Computed values

Q: What does transition-state theory on r²SCAN+rVV10 give for (dimethylamino)trimethylsilane adsorbed on H-capped silicon (100)-(2×1) surface, one H on each atom of the dimers (supercell area of 1.18 nm²) (remark: not checked against measurements)?
A: The log10(k_des/s⁻¹) for molecular desorption at 150 °C is 12.8.

Q: What does transition-state theory on r²SCAN+rVV10 give for HfCl4 adsorbed on a full inhibitor layer of (dimethylamino)trimethylsilane (bound by SiMe3(NMe2) → SiC5H14N* + ½ H2; 1.9 per nm²) on bare Ru(0001) (1.57 nm² cell) (remark: not checked against measurements; it binds more strongly between the inhibitors; rates may be too high at low temperature; with estimated vibrations)?
A: The log10(k_des/s⁻¹) for molecular desorption at 150 °C is 12.5.